* AgAl3As2Se2 [P-4m2]: r²SCAN shear modulus 27 GPa, Young's modulus 72 GPa